Calculated properties

Formula; Symmetry; Case; Method; Distance from the Cd atom to its nearest neighbour, Se (charge -1) [Å]; Displacement of the Cd atom from the lattice site (charge -1) [Å]
As2Se3; C2/m; Cd_As center, Wyckoff position 4i, 6-fold coordinated by Se, average bond length 2.68 Å; DD-RSH-CAM; 2.75; 0.09